- La2PdAs2 in P63/mmc, neutral interstitial La, 30-atom cell: r2SCAN largest shift of a host atom 0.565 Å
- BaCaAu10 in Pmmm, neutral interstitial O, 24-atom cell: r2SCAN largest shift of a host atom 0.223 Å
- WMoSe4 in P-6m2, neutral interstitial F, 24-atom cell: r2SCAN+rVV10 largest shift of a host atom 0.356 Å
- Y8As3PS3 in R-3m, neutral interstitial H, 30-atom cell: r2SCAN largest shift of a host atom 0.082 Å
- Rh3Zn in P63/mmc, neutral interstitial H, 24-atom cell: r2SCAN largest shift of a host atom 0.034 Å
- SnZr2MoS8 in C2/m, neutral interstitial Zr, 24-atom cell: r2SCAN largest shift of a host atom 0.199 Å
- ScCu4Al in F-43m, neutral interstitial N, 24-atom cell: r2SCAN largest shift of a host atom 0.394 Å
- K3CrO8 in I-42m, neutral O interstitial, 24-atom cell: r2SCAN largest shift of a host atom 0.287 Å